First-principles data

With rev-vdW-DF2, we obtain for intermetallic Sr2IrZn in R3m a mass density of 5.66 g cm⁻³, an E_hull (compound itself excluded from the hull) of -3 meV atom⁻¹ and a DOS at the Fermi level of 0.86 per eV per atom. With the study of a defect (r²SCAN, against HSE06's band edges), we obtain for interstitial hydrogen in CoSbS in P2_13 a defect formation energy E_f (E_F at midgap, most favorable chemical potentials) of 1.35 eV. With DFT (r2SCAN), we obtain for BaAl2Sb2O7 in R32 a bulk modulus of 61 GPa. With hybrid DFT (HSE06), we obtain for Ba3In2O5F2 in I4/mmm a calculated energy gap of 3.3 eV.